DFT results

r²SCAN on r²SCAN+rVV10 geometries predicts that an N atom (in H6HfN3; bonded to 2 H and Hf; accepting an H bond from N; one of 3 alike) of the adsorbed product of the step N-Hf(NH2)2(NEtMe)* + NH3 → N-Hf(NH2)3* + HNEtMe (earlier: Hf(NEtMe)4 binds at N-H and loses NEtMe as HNEtMe, then NH3 replaces the grafted group's NEtMe with NH2, releasing HNEtMe (twice)) on β-Si3N4(0001) with 6.0 NH2 and 6.0 NH per nm² (coverage 0.67 per nm²) (remark: the product may have lower forms) has a Bader charge of N (ground state) of -1.43 e, a Bader charge of N (with the core hole, counting its charge) of -1.27 e, an adsorbate's gain of Bader electrons with the core hole (which overstates the charge transfer) of 0.19 and a range of the initial-state N 1s shifts over the like atoms (highest less lowest) of 0.15 eV.